Calculated properties

With HSE06-D3(BJ)//r2SCAN+rVV10, we obtain for the etch step F(g) → F (on the site's own Si), with the surface's Si-Si parted (the first reaction of F• near the Si-Si dimer bond of (*Si)2(*SiF)SiF; biaxially strained by -2%) on (2×1)-reconstructed Si(100) surface with each dimer atom capped by a single F (simulation cell of 1.14 nm²) (remark: this method missed its lab check on barriers; a barrierless path may exist; another bond may react more easily; semilocal DFT tends to lower or remove radicals' barriers; the etchant has already bound at the start; the saddle covers only part of the step; the saddle may be that of another motion) a backward activation energy E<sub>a</sub>,b of 0.76 eV.
Calculations on the reaction Mg(C5H5)2(g) + NH2* → NH(MgC5H5)* + C5H6(g) (exchange with a surface group; the two bonds swap partners) at a surface Ga atom on otherwise H-terminated Al<sub>0.25</sub>Ga<sub>0.75</sub>N(0001) (H coverage of 3/4 monolayer, adjacent Ga-H group, surface supercell of 1.04 nm²) with r2SCAN+rVV10 (remark: not checked against measurements; a higher saddle may lie on the way; one random arrangement of the alloy; the saddle covers only a later part of the step; the saddle covers only part of the step; the surface rearranged as it relaxed) yield an E<sub>b</sub>,rev referenced to the adsorbed products of 0.60 eV.
Calculations on trivalent Ge center back-bonded to two Ge atoms and one O atom near the Ge(001)/GeO<sub>2</sub> interface (0.9 Å into the Ge from interface 1, total charge 0, reaction: Ge• + HF → Ge-F + H) with DFT (r2SCAN) (remark: one path at one site in one model; a route with other bond changes is lower; an end point may not be fully relaxed; the climb out of an intermediate well exceeds this barrier; more than one step, with one saddle converged; the path dips below its end; not checked against measurements) yield an energy of the transition state relative to the final state of 0.13 eV.
With DFT (r2SCAN), we obtain for vacant O site near the junction of SiO<sub>2</sub> with the (001) surface of Ge (0.5 Å into the amorphous SiO2 from interface 1, total charge 0, reaction: Si-Ge + H2 → Si-H + H-Ge) (remark: one path at one site in one model; an end point may not be fully relaxed; may include a change elsewhere in the stack; more than one step, with one saddle converged; not checked against measurements) an energy of the transition state relative to the final state of 1.64 eV.
Calculations on the etch step *NbF4 + *F → NbF5(g) (the Nb is an adatom, and takes F from the terrace) on Nb(110) with 0.8×10¹⁴ F/cm² on its terrace (surface area of 1.23 nm² per cell) with RPBE//r2SCAN+rVV10 (remark: not checked against measurements; a higher saddle may lie on the way; the product is barely a minimum) yield a reverse barrier height referenced to the adsorbed products of -0.02 eV.
With DFT (r2SCAN), we obtain for a Ga dangling bond back-bonded to three As atoms near the HfO<sub>2</sub>/GaAs(110) interface (1.0 Å into the GaAs from interface 1, the upper (110) face of GaAs against HfO2, total charge 0, reaction: Ga• + H2O → Ga-OH + H) (remark: one path at one site in one model; the released atom ends up bonded, not free; may include a change elsewhere in the stack; not checked against measurements) an energy of the transition state relative to the final state of 1.15 eV.
Calculations on the etch step (*N)2(*NH)Ti(NH2) + HF(g) + H2O(g) → (*N)2(*NH)TiF + H2O(g) + NH3(g) (HF replacing NH2, with H2O as the proton's relay; Ti in place of the reacting Si atom) on NH<sub>2</sub>/NH-terminated β-Si<sub>3</sub>N<sub>4</sub>(0001) (6.0 NH<sub>2</sub>/nm², 6.0 NH/nm²) (simulation cell of 1.50 nm²) with RPBE//r2SCAN+rVV10 (remark: r2SCAN+rVV10 missed its lab check on barriers; a higher saddle may lie on the way) yield a reverse activation barrier with respect to the adsorbed final state of 0.92 eV and a largest forward energy span between any two states of the reaction profile, including desorption of 0.27 eV.
Calculations on an oxygen vacancy near the a-SiO<sub>2</sub>/β-Ga<sub>2</sub>O<sub>3</sub>(-201) interface (0.9 Å into the β-Ga2O3 from interface 2, total charge +1, reaction: H in the O vacancy → the vacancy + H on a nearby anion) with DFT (r2SCAN) (remark: one path at one site in one model; the products have a lower arrangement; not checked against measurements) yield an energy of the transition state relative to the final state of 0.47 eV and an E<sub>FS</sub> − E<sub>IS</sub> of 1.05 eV.
Calculations on a threefold-coordinated Ga with a dangling bond, bonded to two Sb and one O, near the interface of Al<sub>2</sub>O<sub>3</sub> on the Ga-terminated GaSb(001) surface (0.2 Å into the GaSb from interface 1, the upper cation-terminated (001) face of GaSb against Al2O3, total charge 0, reaction: Ga• + H2O → Ga-OH + H) with LC-ωPBE (remark: one path at one site in one model; the released atom ends up bonded, not free; more than one step, with one saddle converged; the products have a lower arrangement; not checked against measurements) yield an energy of the transition state relative to the final state of 1.04 eV.
With HSE06-D3(BJ)//r2SCAN+rVV10, we obtain for the etch step *GaF2 + *O + HF(g) + H2O(g) → *GaF2-F + *O-H + H2O(g) (HF splitting its H-F bond over GaF2 and O, with H2O as the proton's relay) on fluorinated beta-phase Ga<sub>2</sub>O<sub>3</sub>(010) carrying 2.9 on-top F and 8.7 bridging F per nm² (at a site with one Ga that starts bonded to F at 1.75, F at 1.99, O at 1.87, O at 1.87 and O at 2.05 Å, 1.37 nm² cell) (remark: not checked against measurements; a barrierless path may exist; a higher saddle may lie on the way; the product is barely a minimum; the surface is metastable, as it has a lower form) a reverse activation barrier with respect to the adsorbed final state of 0.02 eV.
With HSE06-D3(BJ)//r2SCAN+rVV10, we obtain for the reaction NH3(g) + H* → NH2* + H2(g) (exchange with a surface group; the molecule's H atom bonds to the surface group's H atom, and the rest of the molecule stays on the surface) at a surface Al atom on otherwise bare AlN(10-10) (A = 1.23 nm² per surface cell) (remark: not checked against measurements; a higher saddle may lie on the way; the barrier may be largely the molecule's release from another site; the saddle covers only a later part of the step; the saddle covers only part of the step; the saddle may be that of another motion) an E<sub>b</sub>,rev referenced to the adsorbed products of 0.05 eV.
Calculations on the etch step HF(g) → F (on 1 Zn) + H (on 1 S), with the surface's Zn-S parted (HF splitting its H-F bond, starting over Zn and S) on zinc-blende-structure ZnS(110), clean (surface area of 1.22 nm² per cell) with HSE06-D3(BJ)//r2SCAN+rVV10 (remark: not checked against measurements; the product is barely a minimum) yield an activation barrier in the reverse direction of 0.01 eV.